* HfZrC₂ [P4/mmm]: r²SCAN root-mean-square displacement of Hf along one axis at 0 K 0.026 angstrom, root-mean-square displacement of Zr along one axis at 0 K 0.030 angstrom, root-mean-square displacement of C along one axis at 0 K 0.052 angstrom
* Zr2Co2In [P4/mbm]: r²SCAN root-mean-square displacement of Zr along one axis at 0 K 0.037 angstrom, root-mean-square displacement of Co along one axis at 0 K 0.043 angstrom, root-mean-square displacement of In along one axis at 0 K 0.037 angstrom
* HfGeTe₄ [Cmc2₁]: r2SCAN+rVV10 root-mean-square displacement of Hf along one axis at 0 K 0.033 angstrom, root-mean-square displacement of Ge along one axis at 0 K 0.043 angstrom, root-mean-square displacement of Te along one axis at 0 K 0.040 angstrom
* KNaEuTaO₅ [P4/nmm]: r²SCAN root-mean-square displacement of K along one axis at 0 K 0.068 angstrom, root-mean-square displacement of Na along one axis at 0 K 0.058 angstrom, root-mean-square displacement of Eu along one axis at 0 K 0.032 angstrom, root-mean-square displacement of Ta along one axis at 0 K 0.029 angstrom, root-mean-square displacement of O along one axis at 0 K 0.060 angstrom
* Cu₂CrS₄ [I4̄2m]: r2SCAN+rVV10 root-mean-square displacement of Cu along one axis at 0 K 0.049 angstrom, root-mean-square displacement of Cr along one axis at 0 K 0.040 angstrom, root-mean-square displacement of S along one axis at 0 K 0.053 angstrom
* cubic samarium oxide: r²SCAN root-mean-square displacement of Sm along one axis at 0 K 0.030 angstrom, root-mean-square displacement of O along one axis at 0 K 0.055 angstrom
* Sb3O4F [P21/c]: r²SCAN root-mean-square displacement of Sb along one axis at 0 K 0.040 angstrom, root-mean-square displacement of O along one axis at 0 K 0.064 angstrom, root-mean-square displacement of F along one axis at 0 K 0.075 angstrom
* Nb₃Bi [Pm3̄n]: r²SCAN root-mean-square displacement of Nb along one axis at 0 K 0.034 angstrom, root-mean-square displacement of Bi along one axis at 0 K 0.029 angstrom